Computed values

| Formula | Case | Functional | Remark | Result |
|---|---|---|---|---|
| clean RuAl(110) | Cl atom (bonded to P, and to Ru of the surface) of intact adsorbed PCl3, surface coverage 1.00 nm⁻² | r2SCAN on r2SCAN+rVV10 geometries | at best metastable, as a reacted form is lower | Bader atomic charge q(Cl) in the electronic ground state -0.46 e; Bader charge of Cl with the core hole (hole charge included) 0.00 e; extra electrons in the adsorbate's Bader volumes with the core hole relative to the ground state (overestimate of charge transfer) 0.71 |
| AlN (0001) face with adsorbed fluorine (F/top-layer Al atomic ratio = 0.75) | Cl atom (bonded to Hf; one of 2 alike) of intact adsorbed HfCl4, surface coverage 1.00 nm⁻² | r2SCAN on r2SCAN+rVV10 geometries | the slab has an unscreened polarization field; a bond of the surface opens | Bader atomic charge q(Cl) in the electronic ground state -0.53 e; Bader charge of Cl with the core hole (hole charge included) 0.15 e; extra electrons in the adsorbate's Bader volumes with the core hole relative to the ground state (overestimate of charge transfer) 0.14 |
| Si(110) slab with every first-layer Si singly terminated by H | Cl atom (in Cl3Hf; bonded to Hf; one of 3 alike) of the adsorbed product of the step Si-H* + HfCl4 → Si-HfCl3* + HCl, surface coverage 0.80 nm⁻² | r2SCAN on r2SCAN+rVV10 geometries | the product may have lower forms | Bader atomic charge q(Cl) in the electronic ground state -0.58 e; Bader charge of Cl with the core hole (hole charge included) 0.10 e; extra electrons in the adsorbate's Bader volumes with the core hole relative to the ground state (overestimate of charge transfer) 0.32; highest minus lowest initial-state Cl 2p3/2 core-level shift (CLS) among like atoms 0.11 eV |
| clean CoSi2(111) surface with Si–Co–Si trilayer termination | Cl atom (bonded to Ta; Cl-Ta 2.36 Å) of intact adsorbed TaCl5, surface coverage 0.91 nm⁻² | r2SCAN on r2SCAN+rVV10 geometries | at best metastable, as a reacted form is lower | Bader atomic charge q(Cl) in the electronic ground state -0.53 e |
| clean NiAl(110) | Cl atom (in Cl4W; bonded to W, and to Al of the surface; one of 4 alike) of reacted WCl6 (split into Cl4W (on Al and Ni) and 2 × Cl (on Al and Ni)), surface coverage 1.08 nm⁻² | r2SCAN on r2SCAN+rVV10 geometries | other products may be lower | Bader atomic charge q(Cl) in the electronic ground state -0.65 e; Bader charge of Cl with the core hole (hole charge included) -0.08 e; extra electrons in the adsorbate's Bader volumes with the core hole relative to the ground state (overestimate of charge transfer) 0.76; highest minus lowest initial-state Cl 2p3/2 core-level shift (CLS) among like atoms 0.08 eV |
| (0001) surface of β-Si3N4 with NH2 and NH coverages of 6.0 and 6.0 nm⁻² | Cl atom (in C2H6ClSi; bonded to Si; accepting an H bond from N) of the adsorbed product of the step N-H* + SiMe3Cl → N-SiMe2Cl* + CH4, surface coverage 0.67 nm⁻² | r2SCAN on r2SCAN+rVV10 geometries | the product may have lower forms | Bader atomic charge q(Cl) in the electronic ground state -0.79 e; Bader charge of Cl with the core hole (hole charge included) 0.00 e; extra electrons in the adsorbate's Bader volumes with the core hole relative to the ground state (overestimate of charge transfer) 0.13 |
| clean TiN(100) | Cl atom (bonded to Al, and to Ti of the surface) of intact adsorbed AlMe2Cl, surface coverage 0.86 nm⁻² | r2SCAN on r2SCAN+rVV10 geometries | - | Bader atomic charge q(Cl) in the electronic ground state -0.82 e |
| hydroxylated (-111) surface of monoclinic HfO2 with 2.3 terminal and 2.3 bridging OH groups per nm² | Cl atom (bonded to Hf of the surface) of reacted HCl (split into Cl (on Hf) and H (on O)), surface coverage 0.76 nm⁻² | r2SCAN on r2SCAN+rVV10 geometries | other products may be lower | Bader atomic charge q(Cl) in the electronic ground state -0.71 e; Bader charge of Cl with the core hole (hole charge included) 0.05 e; extra electrons in the adsorbate's Bader volumes with the core hole relative to the ground state (overestimate of charge transfer) 0.24 |
| amorphous Al2O3 surface with F at an areal density of 7.2 atoms/nm² | Cl atom (in BCl2; bonded to B; Cl-B 1.75 Å) of reacted BCl3 (split into BCl2 (on O) and Cl (on Al)), surface coverage 0.90 nm⁻² | r2SCAN on r2SCAN+rVV10 geometries | one small patch, and a learned potential made the glass; the surface is metastable, as it has a lower form; other products may be lower | Bader atomic charge q(Cl) in the electronic ground state -0.70 e; Bader charge of Cl with the core hole (hole charge included) 0.07 e; extra electrons in the adsorbate's Bader volumes with the core hole relative to the ground state (overestimate of charge transfer) 0.15 |
| pristine Mo(110) | Cl atom (bonded to 3 Mo of the surface; one of 4 alike) of reacted WCl5 (split into ClW (on Mo) and 4 × Cl (on Mo)), surface coverage 0.89 nm⁻² | r2SCAN on r2SCAN+rVV10 geometries | other products may be lower | Bader atomic charge q(Cl) in the electronic ground state -0.61 e; Bader charge of Cl with the core hole (hole charge included) -0.10 e; extra electrons in the adsorbate's Bader volumes with the core hole relative to the ground state (overestimate of charge transfer) 0.60 |
| amorphous SiO2 surface with F at an areal density of 4.1 atoms/nm² | Cl atom (bonded to Hf; one of 4 alike) of intact adsorbed HfCl4, surface coverage 0.69 nm⁻² | r2SCAN on r2SCAN+rVV10 geometries | one small patch, and a learned potential made the glass; the surface is metastable, as it has a lower form | Bader atomic charge q(Cl) in the electronic ground state -0.57 e; Bader charge of Cl with the core hole (hole charge included) 0.12 e; extra electrons in the adsorbate's Bader volumes with the core hole relative to the ground state (overestimate of charge transfer) 0.05; highest minus lowest initial-state Cl 2p3/2 core-level shift (CLS) among like atoms 0.16 eV |
| clean C54 TiSi2(001) surface | Cl atom (bonded to 2 Ti of the surface) of adsorbed atomic Cl, surface coverage 0.64 nm⁻² | r2SCAN on r2SCAN+rVV10 geometries | the thin slab distorts; the surface is metastable, as it has a lower form; includes a rearrangement of the slab; a bond of the surface opens | Bader atomic charge q(Cl) in the electronic ground state -0.70 e; Bader charge of Cl with the core hole (hole charge included) -0.07 e; extra electrons in the adsorbate's Bader volumes with the core hole relative to the ground state (overestimate of charge transfer) 0.37 |